| formula | space group | system | functional | result |
|---|---|---|---|---|
| Bi1 Se2 | C2/m | - | r2SCAN+D3(BJ) | mean atomic volume 28 Å³ per atom |
| Ba2NbSnO6 | P4/mmm | +1.5% biaxial strain in the (001) plane | DFT-PBE | density of states within about 0.2 eV of the Fermi energy 0.109 states/eV per atom; mean in-plane stress σ<sub>∥</sub> (positive = tensile) 4.013 GPa |